Simulation summary

BSiPN4 in R3, #146, neutral N vacancy (3-fold site), 56-atom cell by hybrid DFT (HSE06) -> maximum host-atom displacement 0.284 angstrom
CsKSeF6 in P312, #149, neutral H interstitial defect, 27-atom cell by DFT (r2SCAN) -> maximum host-atom displacement 0.076 angstrom
RbCoO6I in P312, #149, neutral O interstitial, 27-atom cell by DFT (r2SCAN) -> maximum host-atom displacement 0.810 angstrom
In3Al3As4Sb2 in Cm, #8, neutral O interstitial defect, 36-atom cell by DFT (r2SCAN) -> maximum host-atom displacement 0.480 angstrom
TaNbInC in P-6m2, #187, neutral Ta interstitial, 32-atom cell by DFT (r2SCAN) -> maximum host-atom displacement 1.804 angstrom
Zr5Sn3C in P6_3/mcm, #193, neutral Zr vacancy (17-fold site), 36-atom cell by DFT (r2SCAN) -> maximum host-atom displacement 0.122 angstrom
Ti2Pd3Ag in P4/mmm, #123, neutral He interstitial defect, 24-atom cell by DFT (PBEsol) -> maximum host-atom displacement 0.123 angstrom
Li2SiO3 in Cmc21, neutral H interstitial, 36-atom cell by DFT (PBEsol) -> maximum host-atom displacement 0.702 angstrom
NbPd9Al2 in P4/mmm, #123, neutral Nb vacancy, 48-atom cell by DFT (r2SCAN) (remark: doubtful: the cells may differ in a second way, such as a distortion that only some of them made, so their differences needn't come from the stated change) -> maximum host-atom displacement 0.480 angstrom
Ta13Mo3 in Amm2, neutral He interstitial, 32-atom cell by DFT (r2SCAN) -> maximum host-atom displacement 0.157 angstrom
wurtzite cadmium telluride in P6_3mc, #186, neutral Cu interstitial defect, 36-atom cell by DFT (r2SCAN) -> maximum host-atom displacement 0.101 angstrom
Zr2BiO2 in I4/mmm, #139, neutral Zr antisite on the Bi site, 25-atom cell by DFT (r2SCAN) -> maximum host-atom displacement 0.453 angstrom